DFT results

We ran r2SCAN-D4//ωB97X-D3(BJ) on gaseous CuCl(NCMe) (name: (acetonitrile)chlorocopper) (remark: not checked against measurements; the double hybrid and the other functionals disagree) and found that its VIE is 8.58 eV and its adiabatic ionization energy is 8.55 eV.
When an O atom (bonded to 1 In and 3 Zn; 3.10 Å from the defect) at an O vacancy holding two H (charge +2; as one H on metal and a hydroxyl; the missing O was bonded to 3 In and 1 Ga; nearest metals Ga at 1.8 Å, In at 2.3 Å, In at 2.3 Å, In at 2.3 Å and In at 3.5 Å) in amorphous In-Ga-Zn oxide (In:Ga:Zn = 5:1:3) is calculated with DFT (r2SCAN) (remark: such values missed their lab check; a learned potential made the glass), the ¹⁷O quadrupolar coupling constant C_Q is 3.11 MHz and the ηQ is 0.07.
We ran HSE06 on r2SCAN geometries on Sn_Al at the (111) intrinsic stacking fault in AlAs (aluminum arsenide) in #216 (defect charge of +1) (remark: not checked against measurements) and found that its dopant segregation energy at the site closest to the fault plane, taken from the side of the polar fault with the lower dopant energy, negative values meaning segregation is favored is 0.024 eV and its minimum segregation energy over sites near the planar fault, for the side of the polar fault on which the defect has the lower energy, negative if bound to the fault is 0.014 eV.
We ran r2SCAN-D4//ωB97X-D3(BJ) on gaseous RuCl3(OH)⁺ (doublet, cation of: trichloro(hydroxo)ruthenium) and found that its relative electronic energy of the quartet state (doublet = 0) is 0.19 eV.
We ran transition-state theory on r2SCAN+rVV10 on the reaction Si-O + H2O → Si-OH + H-O of one molecule with one Si-O bond in organosilicate glass (SiCOH) with two methyl groups to three Si (modelled as Si27C18O45H54) (at one 1.61 Å bond picked for a low transition state, with the attacked Si bonded to 4 O, and the leaving O to 2 Si at an angle of 133° to the bond) (remark: not checked against measurements; the glass is a bond-switching model; may be several orders of magnitude too high; no tunnelling or back reaction) and found that its log₁₀ k (k in s⁻¹, from the reactant complex, 25 °C) is -6.0 and its log10 of the number of reactions per bond per second at 25 °C when equilibrated with the gas at 1 bar is -10.2.
We ran DFT (r2SCAN) on S at the Σ5 (210)[001] symmetric tilt grain boundary in fcc Ir (substituting on the most open Ir site, one solute atom per 0.83 nm²) (remark: this method missed its lab check) and found that its ΔE_seg (bulk Ir substitutional reference, negative = exothermic segregation) is -1.46 eV.
When a Zn atom (bonded to 5 O; to 4 O without the defect; 2.82 Å from the defect) at interstitial H (charge +1; as a hydroxyl; nearest metals Zn at 2.2 Å, Zn at 2.3 Å, In at 2.7 Å, In at 2.7 Å and In at 2.8 Å) in a-InGaZnO (In:Ga:Zn = 4:1:1) is calculated with HSE06 on r2SCAN geometries (remark: such values missed their lab check; a learned potential made the glass; includes a lasting rearrangement of the glass), the ⁶⁷Zn C_Q is 15.4 MHz.
We ran DFT-PBEsol on A15 Mo3Sn (remark: not checked against measurements) and found that its λ is 0.450, its transport electron-phonon coupling constant λtr is 0.436 and its Allen-Dynes logarithmic average phonon frequency is 20.6 meV.
We ran HSE06 ΔSCF on r2SCAN geometries on an In atom (with a share of the trapped electrons; neighbours O at 2.15, 2.21, 2.22, 2.28 and 2.59 Å; nearest metal In at 2.96 Å; 1.9 Å from the defect) at an O vacancy (charge 0; the missing O was bonded to 2 In and 1 Zn; nearest metals In at 1.8 Å, In at 1.9 Å, Zn at 2.0 Å, Ga at 3.0 Å and Zn at 3.4 Å) in amorphous InGaZnO4 quenched at 3 K/ps (remark: not checked against measurements; a learned potential made the glass) and found that its In 3d core-level binding energy shift relative to the In average in the defect-free film is -0.16 eV.
When the reaction CoCp(CO)2 → Co(C5H5)(CO)* + CO (CoCp(CO)2 = dicarbonyl(cyclopentadienyl)cobalt) on a-SiO2 with a surface OH coverage of 4.1 per nm² (1.45 nm² of surface per supercell) is calculated with r2SCAN+rVV10 (remark: this method missed its lab check on barriers; one patch of a glass that a learned potential made; the slab has a lower form), the surface reaction barrier starting from the adsorbed state is 2.24 eV and the saddle-point energy relative to the isolated reactants is 1.26 eV.
When an oxygen–silicon divacancy in sinoite (disilicon dinitride oxide) (charge -3, spin 1/2, about C1 symmetry, nucleus: N with 3 Si at 1.72 to 1.75 Å, 1.75 Å from the atom with the most spin) is calculated with hybrid DFT (HSE06), the l = 1 component of the spin population in the atom's PAW sphere is 0.037 electrons.
When the gas-phase reaction Ru(dmbd)(CO)2 + Si(NH2)4 → RuH(NHSi(NH2)3)(dmbd)(CO)2 (second reactant: a molecular model of an amino group; surface modeled: silicon nitride; dmbd: 2,3-dimethylbutadiene) is calculated with ωB97X-D3(BJ), the Hirshfeld charge of Ru in the first reactant is 0.30 e, the H–N interatomic distance for the bond undergoing reaction in the second reactant is 1.01 angstrom and the Mayer bond order (MBO) of the reactive H–N bond in the second reactant is 0.95.
When the solution-phase reaction HOCl + Ge(OH)2(SiH3)2 → HCl + Ge(OH)2(SiH3)(OSiH3) (solvent: water) (purely implicit solvation in pure water, undissociated molecules at 1 M) is calculated with ωB97M-V/C-PCM//B3LYP-D4 (remark: checked against only a few measurements), the ΔG_rxn at 25 °C is -375.1 kJ mol⁻¹.
We ran r2SCAN+rVV10 on C2H4 on bare alpha-Al2O3(0001) (intact molecule, surface coverage 0.73 nm^-2) and found that its Bader net charge on the adsorbed molecule or its fragments is 0.02 e and its VL shift upon adsorption is -0.42 eV.
We ran PBEsol on HSE06 geometries on a complex of F substituting for O and the F interstitial in monoclinic hafnium oxide (charge +1, spin 1/2, on the O site with 3 Hf at a mean 2.08 Å, about C1 symmetry, nucleus: F with 3 Hf at 2.15 to 2.43 Å and 1 F at 2.29 Å, part of the defect, 3.69 Å from the atom with the most spin) (remark: a lower, rearranged state exists) and found that its Voronoi spin population of the atom is 0.001 electrons.
When the reaction Si(CH3)3(N(C(CH3)(NCH3))(CH3))* → Me-amd* + Si(CH3)3* on Ru(0001) (Me-amd: N,N'-dimethylacetamidinate) is calculated with harmonic transition-state theory on r2SCAN+rVV10//rev-vdW-DF2 (remark: the same calculation in rev-vdW-DF2 missed its lab check on barriers), the 200 °C forward rate constant, log10(k/s⁻¹) is 5.2, the 300 °C forward rate constant, log10(k/s⁻¹) is 6.5, the 400 °C forward rate constant, log10(k/s⁻¹) is 7.4, the log10 of the reverse rate constant in s⁻¹ at 300 °C, per site at unit coverages is -4.5 and the log10 of the reactive uptake coefficient per gas-surface collision at T = 300 °C is 0.0.
We ran DFT-PBEsol on LiRhIn2 in #225 (remark: not checked against measurements) and found that its λ is 0.348, its transport electron-phonon coupling constant λtr is 0.358 and its Allen-Dynes logarithmic average phonon frequency is 11.6 meV.
We ran DFT (r2SCAN) on the 8 non-hydroxyl O atoms (those within 4 Å of the defect) at interstitial H (charge -1; as a hydroxyl; nearest metals Ga at 2.3 Å, In at 2.4 Å, In at 2.4 Å, Zn at 2.5 Å and Ga at 2.5 Å) in a-InGaZnO (In:Ga:Zn = 2:2:1) (remark: not checked against measurements; a learned potential made the glass; it may ionize in a larger cell; metals trap two of the electrons, and in HSE06 such forms are almost never as stable as charge +1; without the cell's charged background, about 0.2 eV higher per unit of positive charge) and found that its mean initial-state ΔEB(O 1s) relative to the same atoms with no defect is 0.05 eV.
When wurtzite AlN with Zn on 8.33% of the cation sites and Hf on 8.33% of the cation sites (stress-free, one quasi-random Al40Zn4Hf4N48 cell) is calculated with r2SCAN+rVV10, the stiffened longitudinal acoustic velocity along c is 9.02 km s⁻¹.
When one He atom in amorphous SiC:H with a hydrogen content of 42 at.% (simulation cell Si40C44H60) (most favorable site in one cell, center to nearest glass atom 2.89 Å before insertion, shortest contact after insertion 2.89 Å for He–H, no thermal motion) is calculated with r2SCAN+rVV10 (remark: the glass is a bond-switching model), the rigid-host harmonic ω_max of the guest is 70 cm⁻¹ and the rigid-host harmonic frequency ω of guest mode 2 (in descending order of frequency) is 60 cm⁻¹.
When an N atom (bonded to 3 Ga at 1.94 to 1.98 Å and 1 Al at 1.99 Å; 2.4 Å from the defect's centre; 0.7 Å into the GaN from the interface at the N face (000-1) of GaN) at interstitial H (charge -1; 2.2 Å into the GaN from the interface at the N face (000-1) of GaN) in a stack of Al2O3 film on the GaN(0001) substrate is calculated with PBEsol ΔSCF on HSE06 geometries (remark: atoms' shifts narrowly missed their lab check; one small model of the interface; the glass has partly ordered), the N 1s BE shift (reference: mean line position inside defect-free GaN) is -0.92 eV, the initial-state contribution to the N 1s core-level shift relative to the mean line position inside defect-free GaN is -0.96 eV and the core-hole relaxation part of the N 1s chemical shift with respect to the mean line inside the defect-free GaN is 0.04 eV.
When ZrO2 (Pca2₁) doped with Ce at 6.25% of the cation sublattice ((001) film, +2% biaxial strain, one Zr30Ce2O64 SQS) is calculated with HSE06 on r2SCAN+rVV10 geometries (remark: not checked against measurements), the calculated VBM–CBM gap (counting any defect levels) is 3.85 eV.
We ran one-shot HSE06 on r2SCAN+rVV10 orbitals and geometries on an M-phase (P21/c) ZrO2 (110) film with 8 layers of metal ions and vacuum on both sides (per face and per 39 Å² cell: 1 O exchanged, each for 2 Cl) (remark: not checked against measurements) and found that its surface energy (mean of both faces, relative to the crystal and free HCl and H2O at 0 K) is 0.51 J/m2, its energy above the monoclinic bulk (space group P21/c), with HCl and H2O referenced to the free molecules at 0 K is 153.9 meV per cation, its reaction energy ΔEr of the pristine film with HCl, releasing H2O, per O replaced by 2 Cl (negative if favourable) is -2.070 eV and its shift in bulk-based ionization potential from the bare-slab value (averaged over both surfaces) is 2.72 eV.
We ran optB88-vdW//rev-vdW-DF2 on SiH3 overlayer on Mo(110) (slab area 1.12 × 10⁻¹⁴ cm² per cell) (remark: at best metastable in rev-vdW-DF2) and found that its E_f per adsorbate at 3.6 nm⁻² (average, referenced to SiH4(g) and H2(g)) is -2.02 eV, its E_f per adsorbate at 4.5 nm⁻² (average, referenced to SiH4(g) and H2(g)) is -1.98 eV, its E_f per adsorbate at 5.3 nm⁻² (average, referenced to SiH4(g) and H2(g)) is -1.94 eV, its E_f per adsorbate at 6.2 nm⁻² (average, referenced to SiH4(g) and H2(g)) is -1.77 eV and its E_f per adsorbate at 7.1 nm⁻² (average, referenced to SiH4(g) and H2(g)) is -1.50 eV.